| formula | symmetry | system | method | remark | result |
|---|---|---|---|---|---|
| an extra K atom in hydrogenated amorphous carbon (a-C:H) with 36% H | - | Fermi level at mid-gap | HSE06 on r2SCAN geometries | not checked against measurements; the glass is a bond-switching model | stable charge state q 1 e |
| alpha-Al$_2$O$_3$ | R$\bar{3}$c, rhombohedral | $\mathrm{In_{Al}}$ center, neutral defects at 1e20 cm⁻³ | r2SCAN + T-matrix and Boltzmann transport | this method missed its lab check | avg. phonon-defect relaxation rate 1/τ$_{def}$ (f = 2 THz) 1.3 ns⁻¹; avg. phonon-defect relaxation rate 1/τ$_{def}$ (f = 3 THz) 13 ns⁻¹; avg. phonon-defect relaxation rate 1/τ$_{def}$ (f = 4 THz) 200 ns⁻¹; avg. phonon-defect relaxation rate 1/τ$_{def}$ (f = 6 THz) 130 ns⁻¹; avg. phonon-defect relaxation rate 1/τ$_{def}$ (f = 8 THz) 93 ns⁻¹; avg. phonon-defect relaxation rate 1/τ$_{def}$ (f = 12 THz) 110 ns⁻¹ |
| CrB-type ZrSi | - | - | r2SCAN + Boltzmann transport | this method missed its lab check | electron mean free path λ along a at 295 K, from the ρλ product and the phonon-limited resistivity 18.0 nm; electron mean free path in the b direction at 295 K, as the ρλ product over the electron-phonon resistivity 16.9 nm; electron mean free path in the c direction at 295 K, as the ρλ product over the electron-phonon resistivity 19.0 nm; current-weighted average electronic mean free path in the a direction at 295 K 20.0 nm; current-weighted electron mean free path along the b axis at 295 K 18.0 nm; c-axis electron mean free path at 295 K (current-weighted average) 20.5 nm |
| non-crystalline In–Ga–Zn oxide with [In]:[Ga]:[Zn] = 10:1:1 | - | O atom (bonded to 3 In and 1 Zn; 2.80 Å from the defect) at interstitial H (charge -1; as H on metal; nearest metals Zn at 1.8 Å, In at 2.0 Å, In at 2.1 Å, Zn at 3.2 Å and In at 3.3 Å) | DFT-r2SCAN | such values missed their lab check; a learned potential made the glass; usually not the lowest form at this charge | nuclear quadrupole coupling constant C_Q of ¹⁷O 2.39 MHz; EFG asymmetry parameter η 0.50 |
| amorphous SiO$_2$ with 4.1 OH per 100 Å² of surface | - | reaction [C5H13O2Si]* + Ru(chd)(CO)3 → [C5H13O2Si]Ru(chd)(CO)2* + CO (Ru(chd)(CO)3 = tricarbonyl(1,3-cyclohexadiene)ruthenium) at a full inhibitor layer of trimethoxy(propyl)silane (bound by Si(nPr)(OMe)3 + H* → SiC5H13O2* + CH4O; 2.8 per nm²), 1.45 nm² slab cell, gas phase at 10 Pa | transition-state theory on optB88-vdW//r2SCAN+rVV10 | not checked against measurements; an unconfirmed saddle; one patch of a glass that a learned potential made; the slab has a lower form; with estimated vibrations | lg(r$_{net}$ / s⁻¹) per site, competing pathways excluded, T = 150 °C -14.8; lg(r$_{net}$ / s⁻¹) per site, competing pathways excluded, T = 250 °C -12.0; lg(r$_{net}$ / s⁻¹) per site, competing pathways excluded, T = 350 °C -10.1 |
| reactant complex of the gas-phase reaction Mo(MeCp)(CO)2(NO) + Si(NH2)4 → Mo(NH2)(CO)2(NO) + Si(NH2)3(cyclo[C(CH3)CHCHCHCH]) | - | singlet; second reactant: a molecular model of an amino group; surface modeled: silicon nitride | r2SCAN-D4//ωB97X-D3(BJ) | not checked against measurements | 298 K enthalpy referenced to the isolated reactants -22.9 kJ mol⁻¹ |
| dissociative ionization of gas-phase SnHI$_2$ by electron impact to give SnHI⁺ + I + 2e⁻ | - | - | r2SCAN-D4//ωB97X-D3(BJ) | not checked against measurements | thermochemical onset at 0 K 10.10 eV |
| first intermediate in the aqueous cleavage of the Zr-O bond of ZrF3-OZr(OH)3 (a cluster model of ZrO2) by H2O2 (keeping its O-O bond) | - | 3 further explicit waters, etchant at 1 mol/L, a path on which the metal first binds the new group; at this point: with the bond whole and a new group other than water on the metal | ωB97M-V/SMD//B3LYP-D4 | - | Zr–O(leaving group) Wiberg bond index 0.54; IAO net charge q(Zr) of the central atom 1.90 e; charge of the departing O atom in the intrinsic atomic orbital basis -0.83 e |